Relaxed structures from a DFT study of these cases:
- a C dangling bond (backed by three Si, a C adatom over a second-layer C) with B in place of the C near the interface of SiO2 on the polar faces of 4H-SiC
- a C dangling bond (backed by three Si, a C adatom over a second-layer C) near the interface of SiO2 on the polar faces of 4H-SiC

They can include metastable forms and reference structures, such as a clean host or a free molecule. Learned potentials proposed many of the starting structures, and made any amorphous part.

A periodic cell (BC90H7O63Si120, charge +3, net moment 1 μB), relaxed in r2SCAN:
281
Lattice="11.0972 0 0 -0.4268 11.089 0 -0.8096 0.6209 25.9901" pbc="T T T"
C 4.051 4.635 0.499
C 4.927 1.634 0.642
C 3.172 7.626 0.617
C 7.96 1.039 0.721
C 0.953 5.284 0.698
C 6.166 6.858 0.693
C 8.281 9.027 0.693
C 2.317 10.563 0.748
C 10.851 0.11 0.752
C 1.882 2.384 0.752
C 10.006 3.042 0.772
C 7.023 3.884 0.769
C 9.196 6.045 0.778
C 0.189 8.29 0.793
C 5.303 9.815 0.774
Si 3.621 2.901 1.228
Si 2.758 5.869 1.17
Si 6.583 2.171 1.343
Si 5.731 5.131 1.29
Si 4.878 8.089 1.327
Si 1.903 8.829 1.336
Si 7.027 10.324 1.262
Si 1.455 0.661 1.369
Si 0.589 3.566 1.382
Si 8.728 4.301 1.384
Si -0.223 6.614 1.446
Si 7.846 7.342 1.353
Si 9.98 9.508 1.372
Si 4.029 11.046 1.353
Si 9.628 1.359 1.489
C 2.744 5.843 3.123
C 6.594 2.148 3.232
C 3.617 2.898 3.161
C 5.726 5.109 3.193
C 7.88 7.314 3.23
C 4.879 8.069 3.213
C 1.904 8.805 3.227
C 7.035 10.309 3.188
C 4.035 11.034 3.236
C 1.466 0.67 3.254
C 9.6 1.388 3.327
C 0.613 3.609 3.259
C 8.732 4.355 3.257
C -0.225 6.57 3.285
C 10 9.521 3.255
Si 3.183 1.178 3.848
Si 5.306 3.385 3.838
Si 2.336 4.123 3.817
Si 4.448 6.339 3.821
Si 6.589 8.572 3.834
Si 6.168 0.429 3.858
Si 0.207 1.894 3.917
Si 8.295 2.63 3.888
Si 10.439 4.84 3.89
Si 7.434 5.59 3.854
Si 1.498 7.078 3.851
Si 9.579 7.811 3.891
Si 3.607 9.309 3.859
Si 0.62 10.03 3.874
Si 8.725 10.754 3.896
C 5.311 3.38 5.745
C 2.335 4.124 5.737
C 4.453 6.339 5.731
C 6.593 8.562 5.738
C 6.17 0.42 5.756
C 3.182 1.171 5.755
C 0.198 1.898 5.796
C 8.295 2.634 5.777
C 10.438 4.849 5.775
C 7.441 5.594 5.752
C 1.487 7.072 5.75
C 9.583 7.807 5.774
C 3.607 9.302 5.756
C 0.621 10.03 5.771
C 8.724 10.76 5.783
Si 1.481 0.668 6.395
Si 9.579 1.402 6.391
Si 6.584 2.142 6.381
Si 3.609 2.89 6.377
Si 0.632 3.626 6.386
Si 8.725 4.361 6.378
Si 5.73 5.106 6.364
Si 2.759 5.842 6.376
Si -0.222 6.577 6.376
Si 7.867 7.323 6.367
Si 4.883 8.065 6.364
Si 1.907 8.799 6.382
Si 10.012 9.535 6.392
Si 7.015 10.279 6.389
Si 4.035 11.026 6.382
C 1.479 0.671 8.29
C 9.577 1.404 8.28
C 6.582 2.137 8.28
C 3.61 2.886 8.283
C 0.632 3.627 8.282
C 8.729 4.36 8.273
C 5.731 5.107 8.264
C 2.757 5.843 8.279
C -0.222 6.58 8.267
C 7.867 7.328 8.258
C 4.885 8.065 8.263
C 1.906 8.798 8.277
C 10.012 9.54 8.281
C 7.014 10.281 8.286
C 4.034 11.022 8.284
Si 7.872 0.916 8.911
Si 4.877 1.652 8.929
Si 1.91 2.398 8.916
Si 10.023 3.122 8.882
Si 7.007 3.863 8.866
Si 4.027 4.607 8.907
Si 1.055 5.349 8.907
Si 9.158 6.101 8.856
Si 6.159 6.837 8.882
Si 3.187 7.569 8.909
Si 0.199 8.306 8.892
Si 8.298 9.052 8.892
Si 5.306 9.786 8.913
Si 2.331 10.524 8.907
Si -0.661 11.268 8.901
C 9.156 6.102 10.749
C 7.876 0.919 10.829
C 1.911 2.404 10.829
C 10.028 3.117 10.798
C 7.005 3.857 10.762
C 4.028 4.607 10.821
C 1.056 5.345 10.825
C 6.159 6.838 10.787
C 3.19 7.571 10.821
C 0.195 8.301 10.788
C 8.298 9.056 10.793
C 5.306 9.787 10.823
C 2.326 10.526 10.799
C -0.663 11.273 10.8
C 4.873 1.65 10.867
Si 8.724 4.364 11.253
Si 1.477 0.672 11.411
Si 9.588 1.399 11.438
Si 6.591 2.141 11.433
Si 0.632 3.62 11.441
Si 5.742 5.107 11.364
Si -0.235 6.577 11.382
Si 7.867 7.328 11.363
Si 1.9 8.806 11.417
Si 10.017 9.541 11.394
Si 7.011 10.277 11.436
Si 3.602 2.9 11.501
Si 2.767 5.853 11.453
Si 4.891 8.071 11.463
Si 4.015 10.994 11.477
C 8.726 4.353 13.102
C 5.756 5.092 13.247
C 1.479 0.677 13.267
C -0.25 6.569 13.295
C 7.887 7.332 13.267
C 1.882 8.811 13.292
C 10.025 9.54 13.265
C 7.013 10.286 13.327
C 9.607 1.392 13.423
C 6.582 2.137 13.373
C 0.626 3.603 13.391
C 2.778 5.867 13.365
C 4.908 8.067 13.409
C 4.004 10.974 13.4
C 3.6 2.917 13.476
Si 7.413 5.651 13.768
Si 8.283 2.561 13.916
Si -0.598 4.871 13.878
Si 4.514 6.329 13.94
Si 1.458 7.111 13.914
Si 9.6 7.825 13.87
Si 0.622 10.048 13.902
Si 8.733 10.72 13.939
Si 6.132 0.387 13.979
Si 3.163 1.14 13.982
Si 0.248 1.856 14.016
Si 5.346 3.411 13.986
Si 6.628 8.569 13.981
Si 2.296 4.196 14.064
Si 3.546 9.224 14.053
B 8.734 4.368 14.655
H 1.252 7.164 15.355
O 4.811 6.164 15.546
O 9.515 7.925 15.49
O 0.66 10.22 15.54
O 6.048 0.432 15.583
O 2.957 1.02 15.605
O 5.575 3.651 15.591
O 6.98 8.56 15.597
O 8.735 10.499 15.564
O 0.444 1.671 15.659
O 1.95 4.497 15.653
O 3.314 8.932 15.655
Si 8.475 8.998 16.165
Si 1.533 0.542 16.253
Si 5.193 4.922 16.544
Si 2.385 5.126 17.114
O 2.445 6.741 17.081
Si 3.074 8.243 17.136
Si 6.227 0.735 17.162
H 10.46 1.852 17.192
O 7.469 1.76 17.278
O 3.864 4.533 17.361
O 4.895 1.452 17.746
O 6.262 5.31 17.669
O 8.75 8.96 17.72
O 4.542 8.171 17.783
O 1.222 11.506 17.843
O 6.086 10.383 17.852
O 10.015 1.521 17.98
O 2.078 9.106 18.066
O 1.495 4.567 18.333
Si 8.598 2.162 18.378
O 8.714 3.784 18.459
Si 5.577 9.055 18.647
O 8.956 6.485 18.678
Si 8.388 7.978 18.96
O 6.775 8.052 19.048
Si 1.468 10.32 18.961
Si 4.563 2.211 19.151
O 3.002 2.603 19.271
Si 5.895 5.04 19.277
O 5.5 3.482 19.392
Si 8.717 5.071 19.45
O 0.047 10.013 19.643
Si 1.885 3.689 19.665
O 8.123 1.474 19.766
H 4.835 5.924 19.753
O 4.843 9.553 19.978
O 7.252 5.224 20.132
O 0.54 2.971 20.207
O 2.496 10.663 20.179
O 4.969 1.157 20.295
O 9.041 8.579 20.291
O 9.824 4.856 20.598
Si 4.051 10.761 20.676
Si 10.076 9.702 20.817
O 2.43 4.652 20.879
Si 8.648 1.178 21.264
Si -0.517 3.595 21.282
O 9.23 10.996 21.292
O 9.506 2.483 21.721
O 1.053 6.713 21.746
O -0.236 9.05 22.08
O 7.34 0.936 22.211
Si 1.64 5.256 22.166
O 4.509 10.66 22.228
O 0.391 4.234 22.492
Si 0.197 7.657 22.74
Si 5.616 11.517 23.06
O 9.962 6.808 23.186
O 2.513 5.514 23.513
O 5.22 1.557 23.846
O 1.137 7.926 24.044
O 8.818 4.463 24.097
O 4.114 3.703 24.224
O 9.758 2.03 24.308
O 5.08 5.987 24.311
O 3.944 8.187 24.266
O 6.701 8.225 24.287
O 2.4 10.124 24.332
O 8.713 10.367 24.328
O 6.155 10.637 24.299
O 0 11.233 24.326
O 2.61 1.597 24.366
Si 9.582 5.875 24.427
Si 3.674 5.178 24.588
Si 4.07 2.205 24.738
Si 2.444 8.566 24.745
Si 5.325 7.511 24.804
Si 7.318 9.668 24.818
Si 1.5 11.324 24.886
Si 9.633 11.622 24.868
Si 8.789 3.114 25.029
O 7.436 2.134 25.324
O -0.115 5.718 25.293
O 8.572 6.77 25.364
H 0.99 3.019 25.646
H 6.245 4.489 25.664
H -0.642 8.859 25.688
H 4.463 10.446 25.671

A periodic cell (BC90H7O63Si120, charge +4), relaxed in r2SCAN:
281
Lattice="11.0972 0 0 -0.4268 11.089 0 -0.8096 0.6209 25.9901" pbc="T T T"
C 4.051 4.634 0.495
C 4.925 1.634 0.636
C 3.171 7.628 0.611
C 10.849 0.11 0.746
C 7.962 1.043 0.706
C 1.88 2.386 0.744
C 0.951 5.284 0.685
C 6.164 6.859 0.688
C 8.279 9.029 0.688
C 2.316 10.565 0.74
C 10.003 3.043 0.765
C 7.021 3.884 0.764
C 9.198 6.047 0.767
C 0.188 8.292 0.785
C 5.3 9.816 0.766
Si 3.617 2.905 1.225
Si 2.754 5.873 1.165
Si 6.574 2.176 1.341
Si 5.725 5.135 1.288
Si 4.872 8.092 1.323
Si 1.9 8.833 1.332
Si 7.019 10.327 1.258
Si 4.024 11.049 1.35
Si 1.452 0.664 1.366
Si 0.583 3.569 1.379
Si 8.723 4.305 1.381
Si -0.229 6.62 1.442
Si 7.838 7.348 1.351
Si 9.974 9.511 1.37
Si 9.627 1.363 1.488
C 2.742 5.842 3.117
C 1.464 0.669 3.248
C 6.595 2.146 3.226
C 3.615 2.897 3.155
C 5.725 5.108 3.188
C 7.88 7.313 3.225
C 4.878 8.068 3.207
C 1.903 8.806 3.221
C 7.034 10.31 3.182
C 4.034 11.033 3.231
C 9.598 1.388 3.323
C 0.611 3.609 3.253
C 8.731 4.356 3.253
C -0.226 6.569 3.278
C 9.999 9.521 3.251
Si 3.178 1.179 3.849
Si 5.301 3.388 3.84
Si 2.332 4.126 3.818
Si 4.444 6.341 3.823
Si 6.584 8.575 3.837
Si 6.163 0.431 3.862
Si 0.204 1.896 3.918
Si 8.292 2.633 3.892
Si 10.436 4.843 3.892
Si 7.43 5.593 3.858
Si 1.495 7.081 3.853
Si 9.574 7.815 3.895
Si 3.602 9.31 3.861
Si 0.616 10.032 3.876
Si 8.72 10.756 3.898
C 5.31 3.378 5.74
C 2.333 4.123 5.73
C 7.44 5.594 5.749
C 4.452 6.338 5.726
C 1.484 7.073 5.746
C 6.59 8.562 5.734
C 6.168 0.419 5.756
C 3.179 1.169 5.75
C 0.196 1.897 5.792
C 8.294 2.634 5.773
C 10.436 4.85 5.772
C 9.581 7.808 5.772
C 3.605 9.301 5.751
C 0.618 10.029 5.768
C 8.722 10.759 5.779
Si 1.479 0.665 6.4
Si 9.579 1.399 6.397
Si 6.586 2.14 6.39
Si 3.608 2.888 6.377
Si 0.631 3.624 6.39
Si 8.726 4.359 6.385
Si 5.732 5.103 6.371
Si 2.758 5.84 6.377
Si -0.224 6.576 6.383
Si 7.866 7.321 6.375
Si 4.883 8.062 6.37
Si 1.906 8.797 6.387
Si 10.01 9.534 6.401
Si 7.015 10.276 6.398
Si 4.034 11.022 6.386
C 1.472 0.669 8.29
C 9.574 1.403 8.277
C 6.581 2.138 8.282
C 3.606 2.886 8.272
C 0.628 3.626 8.28
C 8.728 4.361 8.268
C 5.731 5.105 8.264
C 2.754 5.844 8.272
C -0.227 6.582 8.267
C 7.864 7.327 8.257
C 4.883 8.065 8.262
C 1.903 8.799 8.274
C 10.005 9.542 8.284
C 7.011 10.279 8.287
C 4.029 11.021 8.279
Si 7.873 0.913 8.92
Si 4.872 1.65 8.927
Si 1.909 2.395 8.911
Si 10.015 3.12 8.892
Si 7.015 3.865 8.88
Si 4.025 4.605 8.905
Si 1.053 5.349 8.903
Si 9.151 6.098 8.869
Si 6.159 6.836 8.892
Si 3.185 7.568 8.912
Si 0.195 8.31 8.895
Si 8.293 9.046 8.91
Si 5.304 9.786 8.919
Si 2.328 10.523 8.913
Si -0.669 11.27 8.916
C 7.875 0.914 10.828
C 4.863 1.649 10.849
C 1.913 2.396 10.825
C 10.02 3.116 10.792
C 7.016 3.859 10.769
C 4.023 4.606 10.809
C 1.051 5.347 10.815
C 9.15 6.098 10.751
C 6.157 6.837 10.787
C 3.187 7.572 10.819
C 0.192 8.316 10.785
C 8.29 9.043 10.807
C 5.302 9.789 10.823
C 2.32 10.527 10.801
C -0.677 11.28 10.812
Si 8.732 4.365 11.312
Si 1.465 0.666 11.419
Si 6.586 2.138 11.419
Si 0.627 3.609 11.404
Si 5.745 5.106 11.366
Si 2.764 5.853 11.448
Si -0.243 6.596 11.353
Si 7.861 7.311 11.408
Si 1.897 8.809 11.423
Si 10.002 9.548 11.408
Si 7.01 10.275 11.448
Si 9.571 1.414 11.479
Si 3.601 2.9 11.479
Si 4.892 8.072 11.464
Si 4.01 10.996 11.478
C 8.761 4.364 13.185
C 5.756 5.086 13.223
C 1.463 0.679 13.274
C 6.565 2.133 13.311
C -0.246 6.587 13.282
C 7.87 7.295 13.305
C 1.877 8.813 13.296
C 10.008 9.548 13.277
C 7.007 10.283 13.337
C 0.621 3.601 13.378
C 2.776 5.868 13.363
C 4.908 8.066 13.403
C 4 10.975 13.401
C 9.564 1.428 13.471
C 3.575 2.918 13.508
Si 10.439 4.858 13.559
Si 5.33 3.395 13.838
Si 7.485 5.546 13.905
Si 4.529 6.322 13.903
Si 1.455 7.111 13.916
Si 9.573 7.824 13.871
Si 0.608 10.045 13.907
Si 6.137 0.402 13.964
Si 3.149 1.125 13.989
Si 0.214 1.853 14.021
Si 8.247 2.722 13.975
Si 6.637 8.552 13.992
Si 8.716 10.748 13.961
Si 2.266 4.211 14.059
Si 3.546 9.22 14.051
B 7.293 4.008 15.329
H 1.246 7.161 15.358
O 4.834 6.179 15.523
O 9.518 7.917 15.497
O 0.655 10.219 15.545
O 6.062 0.472 15.572
O 2.955 1.015 15.612
O 5.915 3.738 15.635
O 1.899 4.493 15.642
O 6.973 8.562 15.616
O 8.73 10.497 15.583
O 0.443 1.678 15.667
O 3.322 8.923 15.656
Si 8.475 8.993 16.171
Si 1.528 0.54 16.255
Si 5.216 5.039 16.584
Si 2.399 5.093 17.081
O 2.513 6.702 17.076
Si 3.088 8.231 17.133
Si 6.235 0.726 17.155
H 10.446 1.812 17.176
O 3.888 4.429 17.214
O 7.469 1.76 17.302
O 4.905 1.463 17.727
O 6.234 5.403 17.743
O 8.757 8.956 17.727
O 4.557 8.157 17.784
O 6.083 10.378 17.848
O 1.228 11.495 17.844
O 10.027 1.544 18.002
O 2.082 9.08 18.066
O 1.555 4.552 18.334
Si 8.603 2.166 18.39
O 8.679 3.801 18.426
Si 5.587 9.048 18.648
O 8.95 6.478 18.681
Si 8.397 7.977 18.964
Si 1.478 10.306 18.955
Si 4.586 2.202 19.142
O 6.784 8.05 19.061
O 3.03 2.595 19.282
O 5.513 3.488 19.37
Si 5.898 5.048 19.354
Si 8.723 5.067 19.453
O 0.06 10.002 19.645
Si 1.914 3.678 19.675
O 8.132 1.503 19.786
H 4.827 5.906 19.853
O 4.853 9.54 19.981
O 0.568 2.959 20.212
O 7.273 5.212 20.174
O 2.512 10.664 20.166
O 5.006 1.145 20.276
O 9.056 8.566 20.299
O 9.846 4.827 20.575
Si 4.064 10.756 20.666
Si 10.085 9.697 20.815
O 2.449 4.65 20.886
Si 8.662 1.178 21.275
Si -0.494 3.58 21.282
O 9.232 10.988 21.286
O 9.535 2.471 21.737
O 1.059 6.714 21.741
O -0.229 9.056 22.085
O 7.353 0.941 22.224
Si 1.648 5.259 22.163
O 4.514 10.667 22.222
O 0.402 4.236 22.492
Si 0.201 7.658 22.733
Si 5.62 11.519 23.055
O 9.964 6.807 23.175
O 2.515 5.523 23.514
O 5.225 1.558 23.846
O 1.135 7.922 24.044
O 8.815 4.464 24.092
O 4.116 3.705 24.219
O 9.752 2.026 24.31
O 5.086 5.985 24.31
O 3.946 8.186 24.261
O 6.706 8.222 24.285
O 2.402 10.124 24.327
O 8.714 10.363 24.325
O 6.153 10.635 24.298
O -0.001 11.233 24.32
O 2.609 1.599 24.359
Si 9.58 5.877 24.414
Si 3.676 5.18 24.581
Si 4.07 2.205 24.727
Si 2.444 8.565 24.734
Si 5.326 7.511 24.796
Si 7.317 9.667 24.809
Si 1.501 11.324 24.875
Si 9.633 11.617 24.859
Si 8.788 3.116 25.02
O 7.432 2.132 25.322
O -0.119 5.723 25.287
O 8.573 6.769 25.358
H 0.988 3.021 25.638
H 6.243 4.489 25.658
H -0.643 8.86 25.68
H 4.461 10.446 25.663

A periodic cell (BC90H7O63Si120, charge +4), relaxed in r2SCAN:
281
Lattice="11.0972 0 0 -0.4268 11.089 0 -0.8096 0.6209 25.9901" pbc="T T T"
C 4.047 4.637 0.488
C 4.922 1.637 0.635
C 3.168 7.63 0.603
C 10.847 0.114 0.742
C 7.96 1.045 0.702
C 1.879 2.389 0.742
C 0.949 5.285 0.679
C 6.163 6.861 0.682
C 8.278 9.031 0.685
C 2.313 10.568 0.737
C 10.001 3.045 0.76
C 7.018 3.886 0.759
C 9.198 6.048 0.762
C 0.188 8.295 0.781
C 5.297 9.819 0.764
Si 3.615 2.909 1.223
Si 2.754 5.877 1.161
Si 6.571 2.178 1.337
Si 5.723 5.138 1.282
Si 7.836 7.352 1.348
Si 4.87 8.095 1.318
Si 1.9 8.836 1.328
Si 7.017 10.33 1.254
Si 4.021 11.052 1.348
Si 1.45 0.667 1.362
Si 0.581 3.571 1.375
Si 8.721 4.307 1.377
Si -0.229 6.625 1.44
Si 9.973 9.515 1.366
Si 9.625 1.366 1.484
C 2.742 5.845 3.114
C 1.465 0.673 3.244
C 6.595 2.15 3.223
C 3.616 2.901 3.153
C 0.611 3.613 3.249
C 8.731 4.359 3.249
C 5.725 5.111 3.184
C 7.88 7.316 3.221
C 4.878 8.071 3.204
C 1.904 8.809 3.217
C 10 9.524 3.247
C 7.035 10.313 3.178
C 4.034 11.037 3.229
C 9.598 1.392 3.319
C -0.225 6.572 3.274
Si 3.179 1.183 3.846
Si 5.302 3.391 3.837
Si 2.333 4.129 3.815
Si 4.445 6.344 3.82
Si 1.497 7.084 3.849
Si 6.584 8.579 3.833
Si 6.164 0.435 3.859
Si 0.205 1.899 3.914
Si 8.292 2.636 3.889
Si 10.436 4.846 3.889
Si 7.43 5.595 3.854
Si 9.575 7.818 3.89
Si 3.603 9.314 3.858
Si 0.618 10.036 3.871
Si 8.721 10.76 3.894
C 3.183 1.174 5.746
C 5.313 3.383 5.738
C 2.336 4.127 5.728
C 7.442 5.598 5.747
C 4.455 6.341 5.725
C 1.488 7.076 5.742
C 6.594 8.566 5.731
C 3.609 9.305 5.748
C 6.172 0.425 5.753
C 0.199 1.902 5.788
C 8.296 2.638 5.771
C 10.438 4.853 5.769
C 9.584 7.811 5.767
C 0.622 10.033 5.762
C 8.725 10.764 5.775
Si 1.483 0.669 6.393
Si 9.582 1.405 6.394
Si 6.588 2.146 6.389
Si 3.611 2.892 6.376
Si 0.633 3.628 6.385
Si 8.727 4.363 6.382
Si 5.735 5.106 6.37
Si 2.762 5.843 6.374
Si -0.222 6.579 6.377
Si 7.869 7.326 6.371
Si 4.886 8.067 6.366
Si 1.909 8.801 6.381
Si 10.014 9.538 6.392
Si 7.018 10.282 6.393
Si 4.038 11.028 6.384
C 1.48 0.673 8.281
C 9.579 1.41 8.276
C 6.586 2.145 8.285
C 3.612 2.889 8.273
C 0.631 3.63 8.276
C 8.731 4.365 8.269
C 5.737 5.108 8.267
C 2.761 5.848 8.269
C -0.223 6.585 8.263
C 7.869 7.331 8.255
C 4.887 8.07 8.258
C 1.909 8.803 8.268
C 10.012 9.545 8.273
C 7.015 10.286 8.281
C 4.036 11.027 8.277
Si 7.876 0.919 8.919
Si 4.88 1.656 8.934
Si 1.914 2.399 8.906
Si 10.02 3.127 8.89
Si 7.02 3.87 8.886
Si 4.03 4.609 8.908
Si 1.06 5.353 8.896
Si 9.156 6.101 8.864
Si 6.161 6.841 8.889
Si 3.19 7.572 8.909
Si 0.202 8.314 8.885
Si 8.3 9.056 8.896
Si 5.309 9.79 8.917
Si 2.335 10.527 8.906
Si -0.659 11.273 8.902
C 7.88 0.923 10.826
C 1.919 2.4 10.814
C 10.023 3.128 10.8
C 7.016 3.864 10.793
C 4.028 4.609 10.81
C 1.059 5.352 10.809
C 9.155 6.099 10.753
C 6.16 6.843 10.782
C 3.192 7.576 10.815
C 0.2 8.318 10.776
C 8.3 9.059 10.787
C 5.308 9.793 10.821
C 2.33 10.529 10.792
C -0.662 11.28 10.793
C 4.874 1.655 10.858
Si 8.729 4.37 11.312
Si -0.233 6.597 11.337
Si 1.479 0.67 11.408
Si 0.641 3.614 11.393
Si 5.738 5.115 11.379
Si 2.773 5.857 11.449
Si 7.866 7.334 11.375
Si 1.906 8.814 11.418
Si 10.014 9.552 11.393
Si 7.014 10.282 11.44
Si 9.588 1.403 11.452
Si 6.59 2.139 11.45
Si 3.606 2.903 11.499
Si 4.895 8.077 11.467
Si 4.017 11.001 11.48
C 8.735 4.361 13.232
C 5.743 5.104 13.234
C 1.481 0.678 13.255
C -0.248 6.587 13.272
C 7.883 7.35 13.262
C 1.881 8.817 13.29
C 10.027 9.544 13.26
C 7.015 10.293 13.326
C 9.614 1.389 13.42
C 6.575 2.133 13.357
C 0.634 3.602 13.375
C 2.777 5.873 13.357
C 4.908 8.072 13.407
C 4.003 10.978 13.4
C 3.592 2.918 13.461
Si 10.49 4.866 13.567
Si 7.399 5.678 13.826
Si 4.518 6.33 13.94
Si 1.466 7.115 13.909
Si 9.585 7.836 13.859
Si 0.621 10.057 13.906
Si 8.735 10.724 13.944
Si 6.133 0.397 13.979
Si 3.159 1.143 13.988
Si 0.245 1.848 14.008
Si 8.286 2.554 13.954
Si 5.339 3.414 13.973
Si 6.63 8.579 13.983
Si 2.305 4.204 14.06
Si 3.549 9.23 14.052
B 8.235 4.266 14.828
H 1.224 7.163 15.344
O 4.812 6.168 15.547
O 9.519 7.91 15.48
O 0.644 10.242 15.541
O 6.063 0.424 15.583
O 2.951 1.018 15.609
O 0.46 1.711 15.63
O 5.51 3.631 15.587
O 1.976 4.49 15.646
O 6.98 8.555 15.599
O 8.739 10.486 15.564
O 3.315 8.929 15.65
Si 8.478 8.987 16.162
Si 1.503 0.578 16.251
Si 5.194 4.92 16.539
Si 2.389 5.132 17.106
O 2.421 6.747 17.067
Si 3.066 8.242 17.129
Si 6.272 0.709 17.16
O 7.566 1.671 17.268
O 3.871 4.566 17.387
O 6.281 5.278 17.659
O 8.758 8.94 17.715
O 1.628 0.44 17.848
O 4.962 1.462 17.752
O 4.527 8.156 17.791
O 6.095 10.351 17.846
O 10.045 1.454 18.045
O 2.066 9.117 18.044
O 1.495 4.561 18.32
Si 8.626 2.126 18.402
O 8.76 3.752 18.445
H -0.291 1.738 18.561
Si 5.58 9.03 18.645
O 8.97 6.46 18.654
Si 8.393 7.948 18.945
Si 1.465 10.323 18.947
O 6.779 8.022 19.039
Si 4.588 2.206 19.151
O 3.017 2.592 19.247
Si 5.911 5.036 19.27
O 5.498 3.487 19.419
Si 8.736 5.047 19.428
Si 1.907 3.683 19.64
O 0.041 10.031 19.637
H 4.87 5.94 19.748
O 8.046 1.526 19.8
O 4.858 9.542 19.98
O 7.279 5.201 20.117
O 0.548 2.942 20.163
O 2.499 10.651 20.166
O 4.965 1.149 20.303
O 9.055 8.543 20.277
O 9.845 4.834 20.581
Si 4.053 10.748 20.666
Si 10.062 9.691 20.795
O 2.432 4.64 20.864
Si 8.623 1.173 21.263
Si -0.504 3.571 21.261
O 9.189 10.976 21.252
O 9.537 2.45 21.71
O 1.05 6.704 21.733
Si 1.641 5.248 22.146
O -0.243 9.054 22.066
O 7.34 0.937 22.243
O 4.503 10.648 22.225
O 0.407 4.208 22.469
Si 0.196 7.66 22.717
Si 5.603 11.506 23.057
O 9.962 6.809 23.17
O 2.509 5.509 23.499
O 5.208 1.542 23.853
O 1.136 7.93 24.026
O 8.812 4.467 24.087
O 4.124 3.705 24.22
O 9.748 2.029 24.302
O 5.079 5.989 24.303
O 3.944 8.192 24.256
O 6.708 8.218 24.283
O 2.4 10.132 24.326
O 8.708 10.367 24.32
O 6.139 10.627 24.303
O -0.006 11.232 24.317
O 2.595 1.61 24.363
Si 9.577 5.879 24.406
Si 3.672 5.179 24.569
Si 4.061 2.207 24.727
Si 2.441 8.57 24.724
Si 5.323 7.513 24.788
Si 7.313 9.667 24.805
Si 1.495 11.329 24.872
Si 9.628 11.62 24.853
Si 8.784 3.118 25.014
O 7.428 2.134 25.319
O -0.121 5.731 25.284
O 8.573 6.771 25.356
H 0.988 3.024 25.636
H 6.239 4.489 25.654
H -0.643 8.864 25.675
H 4.459 10.45 25.661
